At the r2SCAN level, thortveitite (Sc2Si2O7) shows a second-order elastic constant C44 of 102 GPa, a second-order elastic constant C55 of 92.5 GPa, a second-order elastic constant C66 of 65.6 GPa, a second-order elastic constant C15 of -4.7 GPa, a second-order elastic constant C25 of 32.8 GPa and a second-order elastic constant C35 of 12.5 GPa.